DFT results

| crystal | case | method | remark | decimal log of the ratio of uptake rates on TiN(100) and on Al2O3 at 150 °C | decimal log of the ratio of uptake rates on TiN(100) and on Al2O3 at 250 °C | decimal log of the ratio of uptake rates on TiN(100) and on Al2O3 at 350 °C |
|---|---|---|---|---|---|---|
| clean TiN(100) vs. a-Al2O3 with 7.2 OH/nm² | initial uptake of bis(ethylbenzene)molybdenum after the inhibitor acetic acid (100 Pa; a full layer wherever it stays), precursor pressure at the surface 10 Pa | transition-state theory on r²SCAN+rVV10 (no better than guessing on published processes) | this method missed its lab check on sticking probabilities; first steps on ideal surfaces, not a film's selectivity; one patch of a glass that a learned potential made; the slab has a lower form; this approach missed its lab check on selectivity; uptake on Al2O3 is rough; uptake on TiN(100) is rough | -27.2 | -22.3 | -18.8 |